[PET-OMAD-S (machine-learned potential)] 2H-SiC, (101̄0)-oriented surface, 13.3 Å thick hydrogen-passivated film: excess energy per unit surface area vs. the bulk and free H₂ molecules = -0.026 J/m2